DFT results

Compound & Symmetry & System & Functional & Remark & Isotropic ²⁹Si hyperfine coupling a [MHz] & Axial ²⁹Si hyperfine coupling b (A∥ = a + 2b) [MHz] \\
\hline
diamond cubic silicon & - & Se-Cl pair (Se_{Si}–Cl_{i}), charge 0, spin 1/2, about Cs symmetry, nucleus: Si with 1 Cl at 2.06 Å and 3 Si at 2.32 to 2.33 Å, 4.76 Å from the atom with the most spin & r²SCAN on HSE06 geometries & probably depends on the cell's size; sensitive to the k-mesh; the isotropic part lacks core polarization & -18.9 & -1.33 \\
4H-silicon carbide & - & antisite Si on the C sublattice paired with vanadium incorporated on the Si sublattice, 4H polytype, charge +2, spin 1/2, on the hexagonal site of C and the hexagonal site of Si, about Cs symmetry, nucleus: Si with 4 C at 1.82 to 1.95 Å and 1 V at 2.42 Å, 2.42 Å from the atom with the most spin, mean of 2 alike & HSE06 & the isotropic part lacks core polarization & 3.73 & -1.20 \\
alpha-quartz silica & P3221, No. 154 & B-S pair (BSi–SO), charge 0, spin 1/2, about C1 symmetry, nucleus: Si with 3 O at 1.61 Å and 1 S at 2.09 Å, 2.09 Å from the atom with the most spin & HSE06 & the isotropic part lacks core polarization & 28.1 & -0.48 \\
β-silicon nitride & - & Pd incorporated on the Si sublattice (PdSi), charge -1, spin 3/2, about Cs symmetry, nucleus: Si with 4 N at 1.68 to 1.74 Å, 3.09 Å from the atom with the most spin & HSE06 & the ground state is unsure; the isotropic part lacks core polarization & 2.19 & -0.43 \\